Calculated properties

Task: estimate the LAK on r²SCAN geometries result for an O atom (bonded to 2 In, 1 Ga and 1 Zn; to 1 In, 1 Ga and 2 Zn without the defect; 2.63 Å from the defect) at interstitial H (charge -1; as a hydroxyl; nearest metals Zn at 2.4 Å, In at 2.7 Å, In at 2.8 Å, Zn at 2.9 Å and In at 2.9 Å) in amorphous InGaZnO4 of low density (4.75 g/cm³) (remark: such values missed their lab check; a learned potential made the glass; metals trap two of the electrons, and in HSE06 such forms are almost never as stable as charge +1; includes a lasting rearrangement of the glass).
Answer: ¹⁷O QCC (C_Q) 1.91 MHz

Q: What does r²SCAN give for an O atom (of a hydroxyl; neighbours Zn at 2.04 Å (which has 5 O), Zn at 2.09 Å (4 O), In at 2.15 Å (6 O); H at 1.028 Å; 1.03 Å from the defect) at interstitial H (charge +1; as a hydroxyl; nearest metals Zn at 2.5 Å, Zn at 2.7 Å, In at 2.7 Å, Zn at 2.7 Å and Ga at 2.8 Å) in In-Ga-Zn oxide (amorphous, 1:3:6 metal atomic ratio) (remark: such values missed their lab check; a learned potential made the glass; includes a lasting rearrangement of the glass; the sign means little, as η is near 1)?
A: The ¹⁷O QCC (C_Q) is 3.88 MHz and the ηQ is 0.79.